DFT results

crystal & space group & system & functional & remark & common logarithm of the vacancy content per matrix atom that puts half of the I in I–vacancy complexes at 100 °C & common logarithm of the vacancy content per matrix atom that puts half of the I in I–vacancy complexes at 400 °C & common logarithm of the vacancy content per matrix atom that puts half of the I in I–vacancy complexes at 800 °C \\
\hline
AlNi & Pm$\bar{3}$m & I trapped at a vacancy of Ni & r²SCAN & not checked against measurements; the lowest interstitial has a host atom off its site, which may take a high barrier to reach; the small cell strains the interstitial, raising its energy & -55.9 & -30.3 & -18.3 \\
TaN & P$\bar{6}$2m & I trapped at a vacancy of Ta, energetically most favorable Ta site & PBEsol on rescaled r²SCAN geometries & not checked against measurements; the small cell strains the interstitial, raising its energy; includes the vacancy's move to another kind of site & -109.0 & -60.7 & -38.3 \\